Simulation summary

rVV10 gives a freestanding sheet of AsCo2Te2 a density of states within about 0.2 eV of the Fermi energy of 0.613 states/eV per atom.
PET-OMat-S (machine-learned potential) gives Cu2Ni3Pt3Rh2Ta2 [R3m] (1:1 superlattice) a volume per atom of 14.2 Å3/atom.